DFT results

C₈H₁₃Br₂NO₄ (P2₁, monoclinic)
functional: r²SCAN+rVV10
electric field gradient Vzz at N: -3.52 ×10²¹ V/m²
ηQ(N): 0.13
N quadrupolar coupling constant CQ (absolute value): 1.74 MHz
N NQR frequency ν_NQR (highest line): 1.36 MHz

ScAg₂ (I4/mmm, tetragonal)
functional: DFT-r2SCAN
electric field gradient Vzz at Sc: 0.71 ×10²¹ V/m²
ηQ(Sc): 0.00
Sc quadrupolar coupling constant CQ (absolute value): 3.78 MHz
Sc NQR frequency ν_NQR (highest line): 0.809 MHz
electric field gradient Vzz at Ag: -4.62 ×10²¹ V/m²
ηQ(Ag): 0.00

Cu(O₂)(SeO₃) (P2₁/c, monoclinic)
functional: DFT-r2SCAN
electric field gradient Vzz at Cu: -12.6 ×10²¹ V/m²
ηQ(Cu): 0.19
Cu quadrupolar coupling constant CQ (absolute value): 67.0 MHz
Cu NQR frequency ν_NQR (highest line): 33.7 MHz
electric field gradient Vzz at Se: -34.4 ×10²¹ V/m²
ηQ(Se): 0.27

C₂₂H₂₆CuF₆N₆O₂Si (P-1, triclinic)
functional: r²SCAN+rVV10
electric field gradient Vzz at Cu: -9.72 ×10²¹ V/m²
ηQ(Cu): 0.21
Cu quadrupolar coupling constant CQ (absolute value): 51.7 MHz
Cu NQR frequency ν_NQR (highest line): 26.0 MHz
electric field gradient Vzz at Si: -1.11 ×10²¹ V/m²
ηQ(Si): 0.26

RbLiSiH₆ (P312, trigonal)
functional: DFT-r2SCAN
electric field gradient Vzz at Rb: -6.67 ×10²¹ V/m²
ηQ(Rb): 0.00
Rb quadrupolar coupling constant CQ (absolute value): 21.5 MHz
Rb NQR frequency ν_NQR (highest line): 10.8 MHz
electric field gradient Vzz at Li: 0.043 ×10²¹ V/m²
ηQ(Li): 0.00

Ca₂CuZn (Amm2, orthorhombic)
functional: DFT-r2SCAN
electric field gradient Vzz at Cu: -2.85 ×10²¹ V/m²
ηQ(Cu): 0.82
Cu quadrupolar coupling constant CQ (absolute value): 15.2 MHz
Cu NQR frequency ν_NQR (highest line): 8.39 MHz
electric field gradient Vzz at Zn: 3.60 ×10²¹ V/m²
ηQ(Zn): 0.83

K₂Pa₂PuSe₆ (C2/m, monoclinic)
functional: r²SCAN+rVV10
electric field gradient Vzz at K: -1.12 ×10²¹ V/m²
ηQ(K): 0.09
K quadrupolar coupling constant CQ (absolute value): 1.63 MHz
K NQR frequency ν_NQR (highest line): 0.817 MHz

YNbNi (Pmmn)
functional: DFT-r2SCAN
electric field gradient Vzz at Ni: 4.87 ×10²¹ V/m²
ηQ(Ni): 0.03
Ni quadrupolar coupling constant CQ (absolute value): 19.1 MHz
Ni NQR frequency ν_NQR (highest line): 9.53 MHz